GGA-PBEsol predicts that N6Nb4VZr (space group R3) has a lowest zone-center optical phonon frequency (negative if imaginary) of 173.9 1/cm, an ab-plane electron-phonon resistivity at 300 K of 41.95 μΩ·cm, a c-axis ρ_e-ph at 300 K of 23.63 μΩ·cm, a λ of 0.284 and an electron mean free path (EMFP) at 300 K of 6.604 nm.
HSE gives HgPdTa (space group P4/nmm) a lowest zone-center optical phonon frequency (negative if imaginary) of 19.45 1/cm.
GGA-PBEsol gives beta-CuPd (-1.5% biaxial strain in the (111) plane, other dimensions held) a lowest zone-center optical phonon frequency (negative if imaginary) of 227.9 1/cm.
PET-OMat-S (machine-learned potential) gives HfPd2Sn (space group Fm-3m) (on the lattice of LiPd2Sn) a lowest zone-center optical phonon frequency (negative if imaginary) of 124.4 1/cm.
r²SCAN predicts that GaB3As3Sb (space group P3m1) has a lowest zone-center optical phonon frequency (negative if imaginary) of 65.67 1/cm.
HSE gives BiF4Li (space group I41/amd) a lowest zone-center optical phonon frequency (negative if imaginary) of -161.0 1/cm.
GGA-PBEsol gives AsBa2CaNa3P2 (space group Amm2) a lowest zone-center optical phonon frequency (negative if imaginary) of 68.62 1/cm.
AM05 predicts that ordered Mg0.25Zn0.75Se (space group R3m) has a lowest zone-center optical phonon frequency (negative if imaginary) of 36.12 1/cm.
LDA predicts that SnTe4Zn3 (space group I-42m) has a lowest zone-center optical phonon frequency (negative if imaginary) of 23.56 1/cm.
HSE predicts that KRhF6 (space group R-3) (at 10 GPa) has a lowest zone-center optical phonon frequency (negative if imaginary) of -471.7 1/cm.
PET-OMat-S (machine-learned potential) predicts that CdHfSb (space group P4/nmm) has a lowest zone-center optical phonon frequency (negative if imaginary) of 65.27 1/cm.
MACE-MPA-0 (machine-learned potential) gives Cd2GeSe4 (space group I-42m) a lowest zone-center optical phonon frequency (negative if imaginary) of 49.96 1/cm.
PET-OMat-S (machine-learned potential) gives Cu3In2AlO6 (space group C2/m) a lowest zone-center optical phonon frequency (negative if imaginary) of 75.30 1/cm, an average lattice thermal conductivity at 300 K of 13.22 W/m-K and a κ_l,avg (300 K, no isotope scattering) of 13.30 W/m-K.
rVV10 predicts that HfMoS4 (space group C2/c) has a lowest zone-center optical phonon frequency (negative if imaginary) of -126.7 1/cm.
SevenNet-l3i5 (machine-learned potential) gives ordered Ba0.5Sr0.5Ag2GeSi (space group Amm2) (+4.5% biaxial strain in the (001) plane, other dimensions held) a lowest zone-center optical phonon frequency (negative if imaginary) of 38.28 1/cm.
r²SCAN predicts that InPt2Si2 (space group C2/m) has a lowest zone-center optical phonon frequency (negative if imaginary) of 49.44 1/cm.
r²SCAN gives AgGaSc (space group P-6m2) (-0.75% uniaxial strain along [1-100]) a lowest zone-center optical phonon frequency (negative if imaginary) of 94.99 1/cm.
PET-MAD-S 1.6 (machine-learned potential) predicts that chalcopyrite CdSiAs2 (space group I-42d) (+1% biaxial strain in the (100) plane) has a lowest zone-center optical phonon frequency (negative if imaginary) of 55.04 1/cm.
GGA-PBEsol gives IrMoSi (space group Imma) a lowest zone-center optical phonon frequency (negative if imaginary) of 77.56 1/cm.
optB88-vdW predicts that 3R-niobium diselenide has a lowest zone-center optical phonon frequency (negative if imaginary) of 126.0 1/cm.
r²SCAN predicts that CaP (calcium monophosphide) (space group P-6m2) has a lowest zone-center optical phonon frequency (negative if imaginary) of 175.9 1/cm, an average lattice thermal conductivity at 300 K of 7.797 W/m-K, a phonon thermal conductivity perpendicular to the c-axis at 300 K of 8.462 W/m-K, a lattice thermal conductivity parallel to c (300 K) of 6.469 W/m-K and a κ_l,avg (300 K, no isotope scattering) of 7.934 W/m-K.
optPBE-vdW gives Mg2C3 (magnesium sesquicarbide) (space group C2/m) a lowest zone-center optical phonon frequency (negative if imaginary) of 226.4 1/cm.
MACE-MPA-0 (machine-learned potential) gives Ge5SSe3Te (space group R3m) (at 1.5 GPa) (remark: doubtful: this method may have relaxed the cell to another structure than the given one) a lowest zone-center optical phonon frequency (negative if imaginary) of -43.18 1/cm.
PET-OMAD-S (machine-learned potential) gives NbRu2Ti (space group P4/mmm) (+3.6% shear strain between [100] and [001]) a lowest zone-center optical phonon frequency (negative if imaginary) of 122.5 1/cm.